Calculated properties

Formula	Space group	Case	Functional	Remark	Substitution energy E_sub [eV]
perovskite BaSnO₃	-	Sr replacing Ba (Sr_{Ba}), 1 of 8 replaced	SevenNet-0 (machine-learned potential)	-	0.1
Sn₂S₃Se	P2/m	Cl replacing Se (Cl_{Se}), 1 of 4 replaced	MACE-MPA-0 (machine-learned potential)	doubtful: it includes the strain energy of another functional's geometry	-0.9
NbMoAl₁₀	R3̄	Mn replacing Mo (Mn_{Mo}), 1 of 4 replaced	SevenNet-l3i5 (machine-learned potential)	-	0.8
Ge₇Si₅	R3	Al replacing Si (Al_{Si}) (site 1 of 5), 1 of 10 replaced	revTPSS	doubtful: it includes the strain energy of another functional's geometry	0.5